Simulation summary

When CoBi2Te4 (space group R-3m) is calculated with DFT-LDA, the density of states within about 0.2 eV of the Fermi level is 0.567 states/eV per atom and the largest spin moment on one atom is 0.000 μB.
When VTa$_{3}$O$_{10}$ (space group Pm, no. 6) is calculated with r2SCANh, the calculated band gap is 2.53 eV.